Computed values

* β-N4Si3, Mg_Si–V_N, N sublattice position coordinated by 3 Si atoms, mean separation 1.73 Å, total spin magnetization 0 μB (charge state -1), 1 μB (charge state -2): r²SCAN configuration-coordinate difference ΔQ between the q = -1 and q = -2 equilibrium geometries 2.11 amu^½ Å, peak atomic displacement for the -1/-2 charge-state pair 0.24 Å
* GaInO4Zn [No. 10], Ag_Ga, no cation disorder, net spin moment per supercell 0 μB in charge state 0 and 1 μB in charge state -1: HISS configuration-coordinate difference ΔQ between the q = 0 and q = -1 equilibrium geometries 1.91 amu^½ Å, peak atomic displacement for the 0/-1 charge-state pair 0.16 Å
* monoclinic HfO2, Sr_Hf–H_i, net magnetization 1 μB (q = 0), 0 μB (q = -1): DD-r²SCAN (remark: one charge is never the lowest (negative U)) configuration-coordinate difference ΔQ between the q = 0 and q = -1 equilibrium geometries 3.61 amu^½ Å, peak atomic displacement for the 0/-1 charge-state pair 0.23 Å
* monoclinic O2Zr [No. 14], Te_O, O sublattice position coordinated by 3 Zr atoms, mean separation 2.09 Å, total spin magnetization 0 μB (charge state +8), 1 μB (charge state +7): HSE06 (remark: it has rearranged away from the named sites; one charge is never the lowest (negative U); an unsure charge correction) configuration-coordinate difference ΔQ between the q = +8 and q = +7 equilibrium geometries 6.93 amu^½ Å, peak atomic displacement for the +8/+7 charge-state pair 0.84 Å
* wurtzite GaN [P63mc], N on Ga's site, net spin 1 μB at charge +3 and 0 μB at charge +2: r²SCAN (remark: one charge would lose its carrier to a band) configuration-coordinate difference ΔQ between the q = +3 and q = +2 equilibrium geometries 1.82 amu^½ Å, peak atomic displacement for the +3/+2 charge-state pair 0.17 Å
* α-Al2O3 [R-3c], Pd on Al's site, net spin 0 μB at charge +1 and 1 μB at charge 0: HISS configuration-coordinate difference ΔQ between the q = +1 and q = 0 equilibrium geometries 1.41 amu^½ Å, peak atomic displacement for the +1/0 charge-state pair 0.16 Å
* low quartz (O2Si), Cr_Si, net magnetization 1 μB (q = +1), 2 μB (q = 0): r²SCAN configuration-coordinate difference ΔQ between the q = +1 and q = 0 equilibrium geometries 1.40 amu^½ Å, peak atomic displacement for the +1/0 charge-state pair 0.09 Å
* 4H-CSi, Pt_i, net magnetization 1 μB (q = -1), 0 μB (q = -2): HSE06 configuration-coordinate difference ΔQ between the q = -1 and q = -2 equilibrium geometries 1.47 amu^½ Å, peak atomic displacement for the -1/-2 charge-state pair 0.12 Å
* wurtzite AlN [No. 186], N_Al, total spin moment of 1 μB in the -3 charge state and 0 μB in the -4 charge state, with a metastable structure in the -3 charge state: DD-r²SCAN (remark: an unsure charge correction) configuration-coordinate difference ΔQ between the q = -3 and q = -4 equilibrium geometries 4.96 amu^½ Å, peak atomic displacement for the -3/-4 charge-state pair 0.84 Å
* diamond cubic Si [Fd-3m], Sn on Si's site next to interstitial H, net spin 0 μB at charge +1 and 1 μB at charge 0, in a metastable form at charge +1: r²SCAN (remark: one charge is never the lowest (negative U); one charge would lose its carrier to a band) configuration-coordinate difference ΔQ between the q = +1 and q = 0 equilibrium geometries 1.27 amu^½ Å, peak atomic displacement for the +1/0 charge-state pair 0.10 Å
* zinc-blende GeSi, Y_Si, atomically ordered alloy, net magnetization 0 μB/cell (q = +1), 1 μB/cell (q = 0): HISS configuration-coordinate difference ΔQ between the q = +1 and q = 0 equilibrium geometries 8.52 amu^½ Å, peak atomic displacement for the +1/0 charge-state pair 0.62 Å
* bixbyite In2O3 [Ia-3], Mo on In's site, on the In site with 6 O neighbours at a mean 2.19 Å, net spin 1 μB at charge +2 and 2 μB at charge +1, in a metastable form at charge +2: r²SCAN configuration-coordinate difference ΔQ between the q = +2 and q = +1 equilibrium geometries 1.32 amu^½ Å, peak atomic displacement for the +2/+1 charge-state pair 0.11 Å